Computed values

1. tetragonal Ba$_2$AuIn$_4$Ga$_3$ in P$\bar{4}$m2: r2SCAN meta-GGA permittivity at 633 nm (ε1) -4.6, permittivity at 633 nm (ε2) 23